compound, space group, case, theory, result
SrHSeBr, "P6_3mc, #186", -, DFT (r2SCAN), mh* (harmonic average over directions) 1.375 m_0; polycrystalline shear modulus in the Voigt-Reuss-Hill approximation 4.26 GPa; modulus of elasticity (Hill average) 11.93 GPa; elastic stiffness c11 25.69 GPa; elastic stiffness c12 23.26 GPa
RbMgCrCl6, "P312, #149", spins ferromagnetic, DFT (r2SCAN), formation energy from the elements -1.90 eV per atom